Measurements on unstrained ZrS2 (phase not stated) find a band gap of 1.68 eV (indirect). With RS-DDH, we obtain for hexagonal ZrS2 (P6_3mc, hexagonal) (-4.5% equibiaxial strain in (0001), other strain components zero) a computed VBM–CBM gap of 1.1 eV.

With r2SCAN+D4, we obtain for tetragonal Cu2AlBSe4 (I-4, tetragonal) a computed VBM–CBM gap of 1.9 eV.

Calculations on orthorhombic Zn6STe5 (C222, orthorhombic) with PET-OMAD-S (machine-learned potential) (remark: without LO-TO splitting) yield a highest phonon wavenumber at q = 0 (without LO–TO splitting) of 274 cm-1.

With HISS, we obtain for monoclinic Sr2Ca2Mg2Sb3As (Cm, monoclinic) a cell volume per atom of 31 Å³ per atom.

Calculations on tetragonal NaLiCdTiO4 (I-4, tetragonal) ((001) biaxial strain, ε = +3%) with DFT (r2SCAN) yield a computed smallest direct gap of 4.204 eV.

Calculations on Rb3NbSeTe3 (R3m) (-2.4% biaxial strain in the (0001) plane) with DFT (r2SCAN) yield a strain perpendicular to the (0001) plane of 2.151 %.

Calculations on orthorhombic TiWAl (Cmcm, orthorhombic) with r2SCAN+SOC yield a density of states N(E) averaged over approximately EF ± 0.2 eV of 0.640 states/eV per atom.

Calculations on AlGaSb2O8 (P2) (-0.5% biaxial strain in the (001) plane) with HSE06+BSE yield a BSE refractive index at 589 nm of 2.029.

Calculations on monoclinic SrLi2GeS2Se2 (C2, monoclinic) ((001) biaxial strain, ε = -1%) with DFT (r2SCAN) yield a maximum first-shell Sr–neighbour separation r_max of 3.340 angstrom and a strain perpendicular to the (001) plane of 0.707 %.

Calculations on tetragonal LaNiO2 (P4/mmm, tetragonal) ((001) biaxial strain, ε = -2.4%) with LDA+U yield a magnetic moment per atom of 0.2 μ_B/atom.

With hybrid DFT (HSE06), we obtain for orthorhombic CsPH2 (Imm2, orthorhombic) a softest optical mode frequency at q = 0 (negative if unstable) of 72.46 cm-1.

Calculations on hexagonal Y3PtAl3Sn2 (P-62m, hexagonal) with hybrid DFT (HSE06) yield a cell volume per atom of 22 Å³ per atom.